DFT results

With DFT-PBE, we obtain for Nb3Mo2CN4 (Amm2, #38) (ε_biax = -0.75% in the (001) plane) a maximum first-shell bond length around molybdenum of 2.206 Å and a perpendicular strain ε⊥ along the (001) normal of 0.413 %.

Calculations on Mo4SSe7 (Pm) (-1% uniaxial strain along [100]) with r2SCAN+D3(BJ) yield a maximum first-shell bond length around molybdenum of 2.529 Å and a mean transverse normal strain of 0.202 %.

Calculations on FeMoAs2 (Pmn21, #31) (ε_biax = -3% in the (100) plane) with DFT-PBE yield a maximum first-shell bond length around molybdenum of 2.571 Å and a perpendicular strain ε⊥ along the (100) normal of 3.334 %.

With PBE+D3(BJ), we obtain for NbW2MoS8 (Pmm2) (-1% biaxial strain in the (010) plane) a maximum first-shell bond length around molybdenum of 2.408 Å and a perpendicular strain ε⊥ along the (010) normal of 0.275 %.